Computed values

crystal  case  method  shortest bond from adsorbate Si to surface Mo [angstrom]  shortest bond from adsorbate N to surface Mo [angstrom]  shortest bond from adsorbate H to surface Mo [angstrom]  largest change in Si–H bond distance upon adsorption [angstrom]  largest change in Si–N bond distance upon adsorption [angstrom]  largest change in C–N bond distance upon adsorption [angstrom]
SiH2(NMe2)2 adsorbed on bare Mo(110)  non-dissociative adsorption, θ = 0.89 nm⁻²  r²SCAN+rVV10  2.54  2.33  1.82  0.189  0.126  0.028